Simulation summary

DFT (r2SCAN) run on Ba₄Mo₁₃O₁₄N₇ (Pmna, No. 53) finished: volume per atom = 12.4 Å³ per atom
r2SCAN+rVV10 run on actinium nickel iodide Ac₆NiI₁₀ (P1̄, No. 2) finished: volume per atom = 45.1 Å³ per atom
hybrid DFT (HSE06) run on Ra2BaPoO6 (R-3) finished: volume per atom = 18.5 Å³ per atom
PBE+U run on Li2Fe2(PO4)(P2O7) (Cm) finished: volume per atom = 11.4 Å³ per atom
DFT (r2SCAN) run on lithium nickel tin oxide LiNiSnO₄ (Imma, No. 74) finished: volume per atom = 10.9 Å³ per atom
HSEsol run on Ag2PdCl6 (Fm-3m) finished: volume per atom = 22.0 Å³ per atom
hybrid DFT (HSE06) run on Mn₂(BF₄)F₃ (C2, No. 5) finished: volume per atom = 13.3 Å³ per atom
r2SCAN+U run on Ag₃FeSc₃RhO₉ (P3m1, No. 156) finished: volume per atom = 12.9 Å³ per atom
DFT (r2SCAN) run on Mn-Co-Ga compound Mn₂Co₂Ga₃ (I4/mmm, No. 139) finished: volume per atom = 12.8 Å³ per atom
DFT-PBE run on lithium silicide Li₃Si (Cm, No. 8) finished: volume per atom = 16.0 Å³ per atom
r2SCAN+U run on lithium iron aluminum oxide Li₅Fe₃Al₂O₁₀ (Pm, No. 6) finished: volume per atom = 10.5 Å³ per atom
r2SCAN+D4 run on La₂CI₂ (R3̄m, No. 166) finished: volume per atom = 32.0 Å³ per atom